Computed values

monoclinic BiNiReO6 (#9) | r2SCAN+U | computed E_g: 2.56 eV
AgHg2AuO4 (P-1) | HSE | computed E_g: 1.60 eV
LiScTiO4 (Imma) | r²SCAN | computed E_g: 2.98 eV
tetragonal Ba4AgBiTe2 (#139) | HSE | computed E_g: 1.24 eV
orthorhombic RuBi2 (#58) | HSE | computed E_g: 0.19 eV
tetragonal K2PtH2 (#139) | HSE | computed E_g: 1.77 eV
orthorhombic NaLiSiN2 (#46) | HSE | computed E_g: 3.61 eV
monoclinic Th2AsON (#10) | HSE | computed E_g: 1.21 eV
tetragonal KSrCrF6 (#82) | r2SCAN+U | computed E_g: 4.21 eV
monoclinic Pb7S2I3Br7 (#6) | GGA-PBE | computed E_g: 2.07 eV
rhombohedral Pb2MnWO6 (#146) | r2SCAN+U | computed E_g: 2.27 eV
monoclinic Ca2ScSbO6 (#12) | r2SCANh | computed E_g: 5.40 eV